1. monoclinic Tl2Li2SiS6 [Cc]: HSE06 mass per unit volume 4.221 g/cc, average nearest-neighbor distance ⟨d_NN⟩ 2.336 Å, unit cell dimension a 12.34 Å, b 7.092 Å, lattice parameter c 12.34 Å, angle β between the conventional lattice vectors a and c 110.4 °
2. tetragonal VRb2F4 [I4/mmm], spins 120° spiral: HSE06 largest atomic spin magnetic moment 2.703 Bohr magnetons, energy with respect to the calculation started from parallel spins -17.79 meV per V atom
3. trigonal Nb3TiS4Se4 [P3m1], at 6 GPa: HISS largest atomic spin magnetic moment 0.618 Bohr magnetons
4. hexagonal ordered Ge0.75Si0.25C [P-6m2], +2% uniaxial strain along [11-20], other dimensions held: evGW@r2SCAN calculated energy band gap 2.14 eV